the lithium chromium oxide Li2CrO4 (Cmcm, No. 63) was studied in LDA (remark: doubtful), where its electron band mass equals 3.06 m_e.

Within PBEsol, 3C-AlN (+0.8% equibiaxial strain in (001)) is found to have a strain energy of 1.067 meV per atom and a half-trace of the in-plane stress tensor (compression negative) of 2.090 GPa.

Na3As-type Li3P was studied in vdW-DF2, where its calculated band gap Eg equals 1.06 eV.

TeSi3O8 (C2, No. 5) was studied in PBE (remark: doubtful), where its hole effective mass mh* harmonically averaged over directions equals 3.085 m_e.